Calculated properties

formula  symmetry  system  method  mean outward NN displacement Δr around the defect [Å]  maximum host-atom displacement [Å]
In2PdHf  P4/mmm  neutral In on the Pd site, 32-atom supercell  DFT-r2SCAN  0.117  0.118
GaIn2N3  Cc  neutral N monovacancy (site 2 of 3), 36-atom supercell  DFT-r2SCAN  -0.046  0.181
Sn2CdPb3S6  P-1  neutral Sn on the Pb site (site 1 of 2), 36-atom supercell  DFT-PBEsol  -0.047  0.058
In6GaSb7  P1  neutral Sb-on-In antisite (site 6 of 6), 28-atom cell  DFT-r2SCAN  0.130  0.167
AlIn5  Fmmm  neutral Al on the In site (10-fold site), 24-atom supercell  DFT-r2SCAN  -0.102  0.125
Sr2CaAl9  R-3m  neutral Al vacancy (site 1 of 3), 48-atom cell  DFT-r2SCAN  0.050  0.085
NbZrHf2S8  Pm  neutral S monovacancy (site 1 of 8), 24-atom supercell  r2SCAN+D3(BJ)  0.314  0.352
ordered Mg0.125Cd0.5Zn0.375O  P3m1  neutral Zn monovacancy (site 1 of 3), 48-atom supercell  DFT-r2SCAN  0.257  0.279
Pd3IrSc2Si4  P-4m2  neutral Ir monovacancy, 40-atom supercell  DFT-r2SCAN  0.000  0.068
Mo3TaSe7Te  Cm  neutral Mo monovacancy (next to 5 Se and 1 Te), 24-atom supercell  r2SCAN+rVV10  0.059  0.684
Bi2CuTi4  C2/c  neutral Ti on the Bi site, 28-atom supercell  DFT-r2SCAN  -0.128  0.462
Pd9TiTe2  P4/mmm  neutral Te monovacancy, 24-atom supercell  DFT-r2SCAN  -0.044  0.273
Pd4Sr3Sb4  Pmmm  neutral Sr on the Sb site (3-fold site), 33-atom supercell  DFT-r2SCAN  0.196  0.582
ordered Hg0.75Zn0.25S  P-43m  neutral Zn monovacancy, 32-atom supercell  DFT-r2SCAN  -0.075  0.126
Al3AsSb2  I-4m2  neutral As monovacancy, 54-atom supercell  DFT-r2SCAN  -0.131  0.200
Nb8Ge  Fmmm  neutral Nb vacancy (next to 1 Ge and 13 Nb), 36-atom cell  DFT-r2SCAN  -0.038  0.300
Ga2CoFe  P4/mmm  neutral Ga monovacancy, 32-atom supercell  DFT-r2SCAN  -0.197  0.402
ZnPd4Y2Si3  P-4m2  neutral Si monovacancy (5-fold site), 30-atom supercell  DFT-r2SCAN  -0.341  1.418
PtPdSi2  P21/m  neutral Pd vacancy, 32-atom cell  DFT-r2SCAN  -0.099  0.268
Ag2BaGeSeTe3  P1  neutral Ag monovacancy (site 1 of 2), 32-atom supercell  DFT-PBEsol  -0.365  1.250
Nb2PtS4Se2  C2/m  neutral Pt on the S site (next to 3 Nb), 27-atom supercell  r2SCAN+rVV10  -0.010  0.055
ordered Hf0.25Zr0.75P  P3m1  neutral Zr monovacancy (site 3 of 3), 32-atom supercell  DFT-r2SCAN  -0.024  0.106
Zn2CdTe3  P3m1  neutral Cd monovacancy (site 1 of 2), 36-atom supercell  DFT-r2SCAN  -0.286  0.331
Al4Cu2Co  R-3m  neutral Cu monovacancy, 28-atom supercell  DFT-r2SCAN  -0.016  0.066